First-principles data

Compound & Symmetry & Method & CBM effective mass [m0] \\
\hline
Cu$_3$Ta$_7$O$_{19}$ & P6$_3$/m & r2SCAN, without spin-orbit coupling, over all directions & 0.75 \\